{"compound": "bare Mo(110)", "system": "Cu atom (in C10H14CuO4; bonded to O and C, and to 3 Mo of the surface) of the adsorbed product of the step Cu(acac)2 → Cu(acac)* + acac*, coverage 0.89 per nm²", "method": "r²SCAN ΔSCF on r²SCAN+rVV10 geometries", "remark": "its lab check passed, but had no case like this; its calibration, in a metal, may not carry over; the product may have lower forms; less sure for a transition metal in a compound", "binding energy of the Cu 2p3/2 photoemission line (zero at the Fermi level, calibrated using one measured line) [eV]": 932.72}
{"compound": "gas-phase TiCl⁺ production via e⁻ + TiCl(OH) → TiCl⁺ + OH + 2e⁻", "method": "CCSD(T)//ωB97X-D3(BJ)", "remark": "not checked against measurements", "thermochemical threshold E_th(0 K) [eV]": 12.49}